Computed values

At the DFT (r2SCAN) level, luzonite-type In3GaAs4 [P-43m] shows an a of 5.998 Å, a mass density of 5.494 g/cm^3, a mean distance to the closest neighbouring atom of 2.544 Å and a mean In–neighbor distance (4 nearest neighbors) of 2.635 Å.
At the DFT (PBE) level, PdNiB [Pmn2₁] shows an a of 3.063 Å, a cell parameter along the b axis of 4.519 Å, a c-axis lattice parameter of 4.952 Å, a mass density of 8.525 g/cm^3, a mean distance to the closest neighbouring atom of 2.020 Å and a minimum distance between any two atoms of 1.969 Å.